PtAu$_4$ [I4/m], biaxial ε$_∥$ = +1.5%, (100) plane | HSE | computed band gap: 0.0 eV
Ga$_4$NAs$_3$ [Pmm2] | HSE | computed band gap: 0.0 eV